DFT results

Compound, System, Theory, Remark, Result
Pca2_1 ZrO2 (100) slab in vacuum (6 cation layers), "substitutions of 2 N for 3 O on both sides, 1 per 26 Å² cell on each, polar c-axis", r2SCAN+rVV10, not checked against measurements, change from the bulk in the spacing between cation layers 1 and 2 (counted from the face with the higher vacuum level) -7.1 %; change from the bulk in the spacing between cation layers 2 and 3 (counted from the face with the higher vacuum level) -0.9 %; change from the bulk in the spacing between cation layers 3 and 4 (counted from the face with the higher vacuum level) -0.1 %; change from the bulk in the spacing between cation layers 4 and 5 (counted from the face with the higher vacuum level) -0.9 %; change from the bulk in the spacing between cation layers 5 and 6 (counted from the face with the higher vacuum level) -7.2 %
T-phase (P42/nmc) Hf0.5Zr0.5O2 (101) film with 3 layers of metal ions and vacuum on both sides, "3.6 x 3.6 x 5.2 Å reference cell for hkl, interleaved Hf and Zr planes, top and bottom surfaces each with 4 H2O adsorbed per 45 Å² cell", r2SCAN+rVV10, not checked against measurements; it may have no barrier to the lower form; sensitive to the arrangement of H; only metastable, change from the bulk in the spacing between cation layers 1 and 2 (counted from the face with the higher vacuum level) 1.7 %; change from the bulk in the spacing between cation layers 2 and 3 (counted from the face with the higher vacuum level) 1.8 %